Simulation summary

compound; space group; system; method; remark; result
ScAt₃; Cmcm; -; r²SCAN+D3(BJ)-ATM; doubtful: it includes the strain energy of another functional's geometry; ΔE_f -1.39 eV/atom
Mg2Zn2S3Te; Cmmm; on the lattice of Mg2Cd2S3Te; PET-OMat-S (machine-learned potential); without LO-TO splitting; ω_max(Γ) 249 cm^-1
KLu₂FeS₆; R3̄; -; r²SCAN+rVV10; doubtful: it includes the strain energy of another functional's geometry; ΔE_f -1.33 eV/atom
SrAg₂SnGe; Imm2; -; r²SCAN; -; N(E) within ~0.2 eV of E_F 0.262 states/eV per atom